r²SCAN gives SiSn₃Zr₅ [P6₃/mcm] a plasma frequency of 2.82 eV, a rms Fermi velocity of 3.65 ×10⁵ m/s, a resistivity times mean free path of 23.8 ×10⁻¹⁶ Ω m², a lowest plasma frequency of 2.15 eV, a highest plasma frequency of 3.82 eV and a resistivity times mean free path along best axis of 14.6 ×10⁻¹⁶ Ω m². r²SCAN predicts that CaCu₂Ge [P6₃/mmc] has a bulk modulus of 67 GPa.